When the (11-20) surface of LaNiGe (P63/mmc) (6.2 Å film) is calculated with r2SCAN+rVV10, the surface formation energy is 1.6 J m-2.

When a neutral H_i center in K2NaCoN6O12 (No. 202) (44 atoms/cell) is calculated with HSE, the theoretical largest gap near EF is 2.580 eV, the theoretical ε(lowest unoccupied) − ε(highest occupied) is 2.580 eV, the total spin moment per cell is 1 Bohr magnetons and the highest spin moment of any atom is 0.250 Bohr magnetons.

When In3Se2S2 (R3m) is calculated with LDA, the near-Fermi-level density of states (DOS, window half-width ≈ 0.4 eV) is 0.320 states/eV per atom.

We ran BEEF-vdW on the (11-20) surface of Ga5N2P2Sb (R3m) (7.3 Å film) (remark: doubtful: it includes the strain energy of another functional's geometry) and found that its surface formation energy is 0.2 J m-2.

We ran r²SCAN on a neutral Vac_V center (13-fold site) in V6Ge2P (No. 157) (27-atom simulation cell, with respect to the elemental phases) and found that its energy of formation is 2.2 eV.

When Sn3SiO8 (Immm) is calculated with rigid-ion Morse (force field), the transverse acoustic velocity vT in polycrystalline form is 4.227 km/s and the Debye temperature derived from elastic moduli is 629.7 K.

When AgAu3Al4O8 (Imm2) is calculated with GGA-PBEsol, the mixing energy relative to AgAlO2 and AuAlO2 in the P63/mmc structure is -7.177 meV/atom.

When a neutral V-on-Sb antisite in Hf6VSb2 (P31m) (27-atom cell, from the pure elements) is calculated with optB88-vdW (remark: doubtful: it includes the strain energy of another functional's geometry), the energy of formation is 2.3 eV.

When neutral antisite uranium on the iron sublattice (site 2 of 2) in UFe8Al4 (C2/m) (pure-element reservoirs, 26-atom supercell) is calculated with rMS-RPBEl (remark: doubtful: it includes the strain energy of another functional's geometry), the energy of formation is -1.4 eV.

When a (110)-oriented BeZnTe2 surface (No. 122) (4.1 Å slab) is calculated with WC, the IP is 5.6 eV.

We ran r2SCAN+SOC on a (100)-oriented Sc3Se2S surface (No. 71) (3.7 Å slab) and found that its surface formation energy is 0.9 J m-2.

We ran HSE06+D3(BJ) on HfTa2SnSe8 (No. 10) and found that its near-Fermi-level density of states (DOS, window half-width ≈ 0.4 eV) is 0.165 states/eV per atom.